Simulation summary

* Tl3Se2S in Immm: r2SCAN+rVV10 unscreened Drude plasma energy 5.32 eV, minimum unscreened ħω_p over polarizations 3.81 eV, energy of the lowest-lying plasmon 1.64 eV, photon-energy span of the clear window above the plasmon 0.00 eV, solar absorptance at zero transmittance 43 %, visible light transmittance of a 10 nm film 24 %
* ScGaAl₆ in Cmmm: r²SCAN unscreened Drude plasma energy 6.99 eV, minimum unscreened ħω_p over polarizations 6.60 eV, energy of the lowest-lying plasmon 15.24 eV, plasmonic figure of merit −ε′/ε″ at 633 nm 0.52, solar absorptance at zero transmittance 24 %, visible light transmittance of a 10 nm film 8 %
* MgCoRuGe in F4̄3m: r²SCAN unscreened Drude plasma energy 4.64 eV, energy of the lowest-lying plasmon 19.68 eV, plasmonic figure of merit −ε′/ε″ at 633 nm 0.16, solar absorptance at zero transmittance 44 %, visible light transmittance of a 10 nm film 28 %, average interband ε₂ between 800 and 2500 nm 24
* Ba5CaMg6 in Immm: r²SCAN unscreened Drude plasma energy 2.74 eV, minimum unscreened ħω_p over polarizations 2.68 eV, energy of the lowest-lying plasmon 8.51 eV, plasmonic figure of merit −ε′/ε″ at 633 nm 0.24, solar absorptance at zero transmittance 40 %, visible light transmittance of a 10 nm film 36 %
* Sc₄HfN₄ in R3̄m: r²SCAN unscreened Drude plasma energy 3.64 eV, minimum unscreened ħω_p over polarizations 1.89 eV, energy of the lowest-lying plasmon 13.77 eV, plasmonic figure of merit −ε′/ε″ at 633 nm 1.1, solar absorptance at zero transmittance 44 %, visible light transmittance of a 10 nm film 68 %
* Pd6Ga2B in Fm-3m: r²SCAN unscreened Drude plasma energy 4.11 eV, plasmonic figure of merit −ε′/ε″ at 633 nm 0.51, solar absorptance at zero transmittance 38 %, visible light transmittance of a 10 nm film 21 %, average interband ε₂ between 800 and 2500 nm 30
* TiNb5 in C2/m: r²SCAN unscreened Drude plasma energy 5.33 eV, minimum unscreened ħω_p over polarizations 4.90 eV, energy of the lowest-lying plasmon 10.48 eV, plasmonic figure of merit −ε′/ε″ at 633 nm 0.31, solar absorptance at zero transmittance 30 %, visible light transmittance of a 10 nm film 25 %
* YMg₂Au in Cmcm: r²SCAN unscreened Drude plasma energy 4.11 eV, minimum unscreened ħω_p over polarizations 3.64 eV, energy of the lowest-lying plasmon 11.22 eV, plasmonic figure of merit −ε′/ε″ at 633 nm 0.65, solar absorptance at zero transmittance 33 %, visible light transmittance of a 10 nm film 26 %
* Ce₂AgO₂S₂ in P3̄m1: r²SCAN unscreened Drude plasma energy 0.31 eV, minimum unscreened ħω_p over polarizations 0.06 eV, energy of the lowest-lying plasmon 12.64 eV, interband threshold energy Eib 2.12 eV, solar absorptance at zero transmittance 79 %, visible light transmittance of a 10 nm film 65 %
* B2 YAg: r²SCAN unscreened Drude plasma energy 5.09 eV, energy of the lowest-lying plasmon 11.40 eV, plasmonic figure of merit −ε′/ε″ at 633 nm 0.58, solar absorptance at zero transmittance 38 %, visible light transmittance of a 10 nm film 54 %, average interband ε₂ between 800 and 2500 nm 28
* CaLaPd₂P₂ in P3̄m1: r²SCAN unscreened Drude plasma energy 3.80 eV, minimum unscreened ħω_p over polarizations 0.71 eV, energy of the lowest-lying plasmon 14.06 eV, solar absorptance at zero transmittance 54 %, visible light transmittance of a 10 nm film 44 %, bandwidth of hyperbolic dispersion 0.91 eV
* BaAu2Zn3 in P6/mmm: r²SCAN unscreened Drude plasma energy 5.41 eV, minimum unscreened ħω_p over polarizations 4.23 eV, energy of the lowest-lying plasmon 8.19 eV, plasmonic figure of merit −ε′/ε″ at 633 nm 1.2, solar absorptance at zero transmittance 25 %, visible light transmittance of a 10 nm film 34 %
* CrRh2Pd in P4/mmm: r²SCAN unscreened Drude plasma energy 5.81 eV, minimum unscreened ħω_p over polarizations 3.66 eV, energy of the lowest-lying plasmon 9.16 eV, plasmonic figure of merit −ε′/ε″ at 633 nm 0.65, solar absorptance at zero transmittance 25 %, visible light transmittance of a 10 nm film 14 %
* Ca₅Ag₄Ge in P4/mmm: r²SCAN unscreened Drude plasma energy 5.26 eV, minimum unscreened ħω_p over polarizations 3.59 eV, energy of the lowest-lying plasmon 7.31 eV, plasmonic figure of merit −ε′/ε″ at 633 nm 1.1, solar absorptance at zero transmittance 29 %, visible light transmittance of a 10 nm film 50 %
* Pt₄Cu₃Sb in I4/mmm: r²SCAN unscreened Drude plasma energy 6.32 eV, minimum unscreened ħω_p over polarizations 5.76 eV, plasmonic figure of merit −ε′/ε″ at 633 nm 0.13, solar absorptance at zero transmittance 38 %, visible light transmittance of a 10 nm film 24 %, bandwidth of hyperbolic dispersion 0.00 eV
* PaRuGa₂ in P2₁/m: r²SCAN unscreened Drude plasma energy 2.97 eV, minimum unscreened ħω_p over polarizations 2.13 eV, energy of the lowest-lying plasmon 17.32 eV, solar absorptance at zero transmittance 46 %, visible light transmittance of a 10 nm film 16 %, bandwidth of hyperbolic dispersion 0.00 eV